DFT results

Within LC-ωPBE, CsRbPdH2 in Cmcm is found to have a calculated band gap of 6.23 eV.